Computed values

We ran r²SCAN on AuIn4IrSr2 (Amm2) and found that its elastic shear modulus is 27.7 GPa, its Young's modulus E is 71.3 GPa, its Poisson's ratio (μ) is 0.28, its crystal density is 8.49 g/cm^3, its bulk modulus of elasticity is 52.5 GPa and its elastic anisotropy index Aᵁ is 0.77. We ran r²SCAN on Ni5Pt6Zr (Cmmm) and found that its cell volume per atom is 13.9 Å^3/atom. When CaNiZn (Imma) is calculated with r²SCAN, the Ni NQCC (absolute value) is 11.0 MHz, the max. NQR freq. (Ni) is 6.03 MHz, the Vzz at the Zn nucleus is 4.77 ×10²¹ V/m², the zinc electric field gradient (EFG) asymmetry parameter is 0.94, the Zn NQCC (absolute value) is 14.1 MHz and the max. NQR freq. (Zn) is 3.76 MHz. When KO8Ru2 (C2/m) is calculated with HSE06, the maximum magnitude of the atomic-sphere moment μ(Ru) is 0.21 μ_B.